Crystal & Space group & System & Method & Remark & Result \\
\hline
cubic SiSn & F-43m & +1.5% biaxial strain in the (111) plane, other dimensions held & PBEsol+SOC & doubtful: the gap is so narrow that the bands may be crossed or inverted & theoretical band gap 0.10 eV \\
tetragonal Cd₂PbSiAs₄ & I-42m & - & MS0 & doubtful: it includes the strain energy of another functional's geometry & formation energy -0.03 eV per atom \\
triclinic C₆H₁₄N₄O₄Se₂ & P-1 & - & PBEsol+D3(BJ) & doubtful: it includes the strain energy of another functional's geometry & formation energy -0.43 eV per atom \\
orthorhombic magnesium aluminum oxide & Cmce & - & DFT (PBEsol) & doubtful & hole mass (harmonic mean over directions) 1.671 m_e \\
orthorhombic Pt₃Cu₂Al & Cmmm & - & optB88-vdW & - & formation energy -0.54 eV per atom \\
KAuPSe3 & C2/m & +1.2% uniaxial strain along [100] & HSE06 hybrid DFT & - & volume 28.9 Å³ per atom \\
monoclinic SnSi₅N₈ & Pm & +6.75% shear strain between [010] and [001] & GW (G0W0 from r2SCAN) & - & theoretical band gap 5.04 eV \\
rhombohedral BiVCl₆ & R-3 & +1% uniaxial strain along [0001] & r2SCAN meta-GGA & - & lattice constant a 6.308 Å; lattice constant c 17.50 Å; density 3.904 g/cm³; mean distance to the nearest neighbour 2.434 Å; shortest distance from Bi to its first shell of neighbours 2.740 Å; longest distance from Bi to its first shell of neighbours 2.740 Å \\
monoclinic FeCo₂Pt₅ & Cm & - & DFT (PBEsol) & - & theoretical band gap 0.00 eV \\
monoclinic SnCu₃O₄ & Pc & - & BEEF-vdW & - & density of states within about 0.4 eV of the Fermi level 0.490 states/eV per atom; spin polarisation near the Fermi level -34.14 %; largest spin moment on one atom 0.331 μB \\
cubic Sc₃BiN & Pm-3m & - & rev-vdW-DF2 & - & lowest optical phonon at the zone centre (negative if imaginary) 131.4 cm⁻¹ \\
orthorhombic Ni₃Cu₃Ga₂ & Pmmm & +3% biaxial strain in the (010) plane, other dimensions held & DFT (PBEsol) & - & density of states within about 0.2 eV of the Fermi level 0.349 states/eV per atom; energy relative to the unstrained cell 22.97 meV/atom; mean in-plane stress, positive in tension 10.00 GPa \\
tetragonal Sc₂RuFeO₆ & P4/mmm & - & MACE-MPA-0 (machine-learned potential) & - & lowest optical phonon at the zone centre (negative if imaginary) -366.7 cm⁻¹ \\
Sc2N3 & P-3m1 & - & DFT-LDA & doubtful: it relaxed to a cell whose proportions differ from the given one's by over 8% & volume 10.9 Å³ per atom \\
monoclinic NbPtS₄ & P2/m & - & HSE06+D3(BJ) & - & density of states within about 0.2 eV of the Fermi level 0.460 states/eV per atom \\
PbCd2SnSe4 & C2 & - & PET-OMAD-S (machine-learned potential) & - & volume 24.7 Å³ per atom \\
inverse spinel dimagnesium titanate & Imma & -3% biaxial strain in the (010) plane & DFT (PBEsol) & doubtful & mean electron effective mass 1.62 electron masses \\
rhombohedral CdCr₂GeO₆ & R3 & on the lattice of CdCr2SnO6 & DFT (PBEsol) & - & net magnetic moment 0.60 μB per atom \\
monoclinic Pb₂MgZn₃S₆ & Pm & - & HSE06 hybrid DFT & - & theoretical band gap 2.30 eV \\
monoclinic C₅H₄F₂OS₂ & C2/c & - & HSE06+D3(BJ) & without LO-TO splitting & highest zone-center phonon frequency 3186 cm⁻¹ \\
Ca2TeCl2 & P-3m1 & - & r2SCAN+D3(BJ) & - & elastic constant C33 44.46 GPa; elastic constant C44 33.18 GPa; Poisson's ratio (Hill average) 0.306; longitudinal speed of sound in a polycrystal 4.449 km/s; transverse speed of sound in a polycrystal 2.350 km/s; elastic Debye temperature 258.7 K \\
tetragonal TiHfIn & P4/nmm & - & SG4 & - & formation energy 0.01 eV per atom \\
tetragonal Fe₂Rh₈Zn₂SnPb₃ & I4/mmm & +1.6% uniaxial strain along [001] & r2SCAN meta-GGA & - & volume 15.6 Å³ per atom \\
FeCo4In5 & P4/mmm & - & PET-OMat-S (machine-learned potential) & - & shear modulus (Hill average) 37.99 GPa; Young's modulus (Hill average) 101.5 GPa; elastic constant C11 139.8 GPa; elastic constant C12 99.71 GPa; elastic constant C13 91.51 GPa; elastic constant C33 104.8 GPa \\